Simulation summary

beta-Mg2Si(110) (8.9 Å slab) was studied in DFT-PBEsol, where its ionization energy equals 3.88 eV.